Within DFT-r2SCAN, Cs₂CuNbS₄ (Fddd, orthorhombic) is found to have a volume of 31.3 Å³ per atom.
Within HISS, a neutral Cu-on-Sn antisite defect (site 1 of 2) in Au₄CuSn₃ (P-6m2, hexagonal) (32-atom supercell) is found to have a density of states within about 0.4 eV of the Fermi level of 0.332 states/eV per atom.
The (001) facet of PdAu₃In₂ (C2/m, monoclinic) (8.9 Å slab) was studied in DFT-HSE06, where its work function equals 4.27 eV.
Within PET-OMAD-S (machine-learned potential), Nb₅C₂ (C2/c, monoclinic) (remark: without LO-TO splitting) is found to have a top optical phonon of 650 cm⁻¹.
Within DFT-PBEsol, a neutral Co monovacancy in Co₂AlGe₂ (P-3m1, trigonal) (30-atom supercell, referenced to the pure elements) is found to have a defect formation energy of 0.88 eV.
Rb₃IrO₄ (I4/mmm, tetragonal) was studied in SevenNet-0 (machine-learned potential), where its shear modulus (Hill average) equals 12.28 GPa, its Young's modulus (Hill average) equals 32.32 GPa, its elastic constant C11 equals 63.00 GPa, its elastic constant C12 equals 32.28 GPa, its elastic constant C13 equals 13.00 GPa and its elastic constant C33 equals 37.77 GPa.
Sr₄RhAg₂ (C2/m, monoclinic) was studied in DFT-r2SCAN, where its density of states within about 0.2 eV of the Fermi level equals 0.571 states/eV per atom.
Within SevenNet-0 (machine-learned potential), MgTlO6I (P312) is found to have a shear modulus (Hill average) of 41.95 GPa, a Young's modulus (Hill average) of 110.0 GPa, an elastic constant C11 of 179.9 GPa, an elastic constant C12 of 85.21 GPa, an elastic constant C13 of 59.99 GPa and an elastic constant C33 of 124.7 GPa.
Within DFT-r2SCAN, Mg substituting for Ti in tetragonal BaTiO3 (P4mm) (25% Mg) is found to have a net spin moment of the cell of 2 μB and a largest spin moment on one atom of 0.173 μB.
Ca₂Cu₂Si (C2/c, monoclinic) was studied in vdW-DF2, where its density of states within about 0.2 eV of the Fermi level equals 0.342 states/eV per atom.
A neutral Sn-on-Ge antisite defect in SnGe₄SiN₈ (F-43m, cubic) (28-atom supercell, referenced to the pure elements) was studied in DFT-PBEsol, where its defect formation energy equals 1.10 eV.
Within DFT-PBEsol, Engel's salt (KMgH₉C₂O₁₀) is found to have a lattice constant a of 5.258 Å, a lattice constant b of 6.633 Å and a lattice constant c of 7.047 Å.
Within PET-OMAD-S (machine-learned potential), the (110) facet of Ca₃AgIn₂ (P4/mmm, tetragonal) (7.8 Å slab) is found to have a surface energy of 0.60 J/m².
Within DFT-r2SCAN, the (11-20) surface of Sc4Pt2AuAg (R-3m) (7.0 Å film) is found to have a surface energy of 1.22 J/m².
Co₂Pd₂Ni₅ (C2/m, monoclinic) was studied in DFT-HSE06 (remark: doubtful: the cell isn't fully relaxed), where its energy of formation equals -0.18 eV per atom.
Within HISS, Cl replacing O (next to 2 Ru) in layered perovskite Sr₂RuO₄ (I4/mmm, tetragonal) (12.5% Cl doping) is found to have a density of states within about 0.4 eV of the Fermi level of 0.140 states/eV per atom.